alpha-quartz SiO2 (space group P3221), interstitial Li, net spin 1 μB at charge 0 and 0 μB at charge -1 | DD-r2SCAN (remark: one charge is never the lowest (negative U); one vibration describes it poorly; such barriers missed their lab check, and real ones can be far lower) | classical electron trapping barrier from configuration-coordinate potential energy curves, defect charge 0 before capture: 0.05 eV | Marcus barrier height for electron trapping at the defect with charge 0: 0.00 eV
sinoite (Si2N2O), Vac(Si), spin magnetic moments of 1 and 0 μB in charge states +1 and 0, respectively | DD-r2SCAN (remark: from an extrapolated curve; such barriers missed their lab check, and real ones can be far lower) | classical barrier to hole trapping by the defect in charge state 0, from configuration-coordinate curves: 0.33 eV
Si, Ga(Si)–C(i) pair, μ_tot(q = 0) = 1 μB, μ_tot(q = -1) = 0 μB, q = -1 in a metastable atomic configuration | r²SCAN (remark: such barriers missed their lab check, and real ones can be far lower) | classical electron trapping barrier from configuration-coordinate potential energy curves, defect charge 0 before capture: 0.01 eV | Marcus barrier height for electron trapping at the defect with charge 0: 0.01 eV | non-radiative hole-capture barrier by Marcus theory, starting from charge state -1: 2.15 eV
monoclinic HfO2 (space group P21/c), interstitial Ru, net spin 0 μB at charge 0 and 1 μB at charge -1, in a metastable form at charge 0 | r²SCAN (remark: a lower electronic state was found; one charge is never the lowest (negative U); from an extrapolated curve; such barriers missed their lab check, and real ones can be far lower) | classical electron trapping barrier from configuration-coordinate potential energy curves, defect charge 0 before capture: 0.04 eV | Marcus barrier height for electron trapping at the defect with charge 0: 0.03 eV
β-Ga2O3, N(O), O sublattice position coordinated by 3 Ga atoms, mean separation 1.91 Å, total spin magnetization 1 μB (charge state +2), 0 μB (charge state +1), metastable state of the +1 defect | HISS (remark: such barriers missed their lab check, and real ones can be far lower) | classical electron trapping barrier from configuration-coordinate potential energy curves, defect charge +2 before capture: 0.17 eV | Marcus barrier height for electron trapping at the defect with charge +2: 0.05 eV
α-Al2O3 (space group R-3c), Ir on Al's site, net spin 2 μB at charge +2 and 1 μB at charge +1 | DD-r2SCAN (remark: from an extrapolated curve; such barriers missed their lab check, and real ones can be far lower) | classical barrier to hole trapping by the defect in charge state +1, from configuration-coordinate curves: 0.20 eV
β-Si3N4, Os(Si), μ_tot(q = -4) = 2 μB, μ_tot(q = -5) = 1 μB, q = -4 in a metastable atomic configuration | HISS (remark: one charge is never the lowest (negative U); an unsure charge correction; from an extrapolated curve; such barriers missed their lab check, and real ones can be far lower) | classical electron trapping barrier from configuration-coordinate potential energy curves, defect charge -4 before capture: 0.35 eV
GaN, Ru(i), μ_tot(q = +1) = 1 μB, μ_tot(q = 0) = 0 μB, q = +1 in a metastable atomic configuration | r²SCAN (remark: one charge is never the lowest (negative U); the spin is unsure; such barriers missed their lab check, and real ones can be far lower) | classical electron trapping barrier from configuration-coordinate potential energy curves, defect charge +1 before capture: 0.00 eV | Marcus barrier height for electron trapping at the defect with charge +1: 0.00 eV | classical barrier to hole trapping by the defect in charge state 0, from configuration-coordinate curves: 1.14 eV | non-radiative hole-capture barrier by Marcus theory, starting from charge state 0: 0.94 eV
monoclinic ZnGaInO4 (space group P2/m, #10), N(i), ordered cation arrangement, net magnetization 0 μB (q = +3), 1 μB (q = +2) | DD-r2SCAN (remark: an unsure charge correction; from an extrapolated curve; such barriers missed their lab check, and real ones can be far lower) | classical electron trapping barrier from configuration-coordinate potential energy curves, defect charge +3 before capture: 0.23 eV
HfZrO4 (space group Pc), Y on Hf's site, net spin 1 μB at charge 0 and 0 μB at charge -1 | r²SCAN (remark: the same atoms are lower as another defect; from an extrapolated curve; such barriers missed their lab check, and real ones can be far lower) | classical electron trapping barrier from configuration-coordinate potential energy curves, defect charge 0 before capture: 1.90 eV
AlN, Si(N), spin magnetic moments of 1 and 2 μB in charge states +4 and +3, respectively | DD-r2SCAN (remark: it has rearranged away from the named sites; one charge is never the lowest (negative U); an unsure charge correction; one vibration describes it poorly; from an extrapolated curve; such barriers missed their lab check, and real ones can be far lower) | classical barrier to hole trapping by the defect in charge state +3, from configuration-coordinate curves: 0.02 eV
ZnO, Vac(O)–H(i) pair, μ_tot(q = +3) = 0 μB, μ_tot(q = +2) = 1 μB, q = +2 in a metastable atomic configuration | HISS (remark: one charge is never the lowest (negative U); the pair isn't bound at some charges; such barriers missed their lab check, and real ones can be far lower) | classical barrier to hole trapping by the defect in charge state +2, from configuration-coordinate curves: 0.26 eV